We ran SevenNet-l3i5 (machine-learned potential) on Rb2NaAgTiSe4 (C222) (at 8 GPa) and found that its cell volume per atom is 24.9 Å3/atom.